Simulation summary

* TiReSi (P-62m), (10-10) surface, 19.5 Å film: GGA-PBEsol work function Φ 4.58 eV
* HfTiSi2 (010) surface (P21/m), film thickness 9.3 Å: GGA-PBE work function Φ 3.72 eV
* ZrVNi4 (100) surface (C2/m), film thickness 3.9 Å: GGA-PBEsol work function Φ 4.94 eV
* LiMg2Sn (010) surface (Cm), film thickness 9.7 Å: PBE+D3(BJ) work function Φ 3.25 eV
* MnP-type NiSi (110) surface (Pnma), film thickness 4.2 Å: vdW-DF2 work function Φ 4.84 eV; vs observed: NiSi (Pnma): work function 4.84 eV
* HfZrSe2Te2 (C2/m), nanosheet, 2-layer stack: DFT-LDA work function Φ 5.20 eV
* L10 FePt (110) surface, film thickness 3.8 Å: GGA-PBEsol work function Φ 5.12 eV
* RuPdNiSi6 (I4mm), (100) surface, 7.8 Å film: GGA-PBEsol work function Φ 4.97 eV
* WGeSi (110) surface (I4mm), film thickness 7.0 Å: GGA-PBE work function Φ 4.36 eV
* CoCuAl (110) surface (F-43m), film thickness 3.9 Å: GGA-PBEsol work function Φ 4.37 eV
* MnZn (110) surface (Pm-3m), film thickness 4.2 Å: GGA-PBEsol work function Φ 4.47 eV
* Ti (P6/mmm), (11-20) surface, 9.0 Å film: GGA-PBE work function Φ 4.39 eV; vs observed: Ti (P63/mmc): work function 4.16 eV (thermionic)
* Rh3Co2Al5 (100) surface (C2/m), film thickness 6.0 Å: r2SCAN meta-GGA work function Φ 4.55 eV
* GaSn (P63/mmc), (10-10) surface, 11.5 Å film: GGA-PBE work function Φ 3.94 eV
* ReSTe (001) surface (F-43m), film thickness 5.0 Å: DFT-LDA work function Φ 4.86 eV
* zinc-blende GaBi (F-43m), (110) surface, 6.7 Å film: GGA-PBEsol work function Φ 4.33 eV
* W2Mo (001) surface (Fmmm), film thickness 13.4 Å: DFT-LDA work function Φ 4.74 eV
* LaNi2P2 (100) surface (I4/mmm), film thickness 7.9 Å: GGA-PBEsol work function Φ 3.92 eV
* HfZr5N6 (C2/m), (100) surface, 6.9 Å film: GGA-PBE work function Φ 2.14 eV
* WC-type NbN (P-6m2), (11-20) surface, 5.8 Å film: GGA-PBEsol work function Φ 3.71 eV; vs observed: NbN (phase not stated): work function 3.92 eV
* TiAl (11-20) surface (P-6m2), film thickness 10.1 Å: GGA-PBEsol work function Φ 3.13 eV
* Cu2InAl3 (110) surface (Fmm2), film thickness 4.4 Å: PW91 work function Φ 4.19 eV
* β-SrSi2 (100) surface, film thickness 6.6 Å: rev-vdW-DF2 work function Φ 3.69 eV
* AgPAsI (110) surface (Pmm2), film thickness 8.2 Å: r2SCAN meta-GGA work function Φ 5.28 eV
* PtNiAl2 (100) surface (I4/mmm), film thickness 10.4 Å: GGA-PBEsol work function Φ 4.82 eV
* Ni2In3 (P-3m1), (0001) surface, 5.3 Å film: GGA-PBEsol work function Φ 4.35 eV
* hcp Sr (10-10) surface (P63/mmc), film thickness 14.5 Å: r2SCAN meta-GGA work function Φ 2.55 eV; vs observed: Sr (phase not stated): work function 2.59 eV (polycrystal, less well substantiated, thermionic)
* InGaAlSb3 (100) surface (Imm2), film thickness 6.7 Å: GGA-PBEsol (remark: doubtful) work function Φ 4.65 eV
* perovskite LaRhO3 (100) surface, film thickness 5.7 Å: DFT-LDA work function Φ 4.17 eV
* Au3Ag2 (001) surface (Immm), film thickness 21.5 Å: GGA-PBEsol work function Φ 4.30 eV
* Al (Fm-3m), (001) surface, 8.0 Å film: GGA-PBEsol work function Φ 4.10 eV; vs observed: work function 4.41 eV (fcc, (001) face)
* B2 ScRh (110) surface (Pm-3m), film thickness 6.8 Å: r2SCAN meta-GGA (remark: doubtful) work function Φ 4.05 eV